Simulation summary

A Si interstitial defect (Si_{i}) in cristobalite-like GeSe2 in I-42d was studied in DD-RSH-CAM (remark: a lower state may be missing; a charge may not be stable; this method missed its lab check), where its transition level ε(2+/+) measured from the VBM equals 1.28 eV, its transition level ε(2+/+) measured down from the CBM equals 1.59 eV, its transition level ε(+/0) measured from the VBM equals 1.32 eV, its donor ionization energy (+/0) equals 1.55 eV, its acceptor ionization energy (0/−) equals 1.67 eV and its transition level ε(0/−) measured down from the CBM equals 1.21 eV.